Simulation summary

crystal & space group & system & method & remark & result \\
\hline
AuGa(001) surface & Pnma, No. 62 & t$_{film}$ = 9.7 Å & PBE & - & E$_{surf}$ 0.77 J/m² \\
Al$_7$Mo & Pm$\bar{3}$, No. 200 & neutral H interstitial, relative to the pure elements, supercell of 32 atoms & r2SCAN & doubtful: it includes the strain energy of another functional's geometry & energy of formation 0.07 eV \\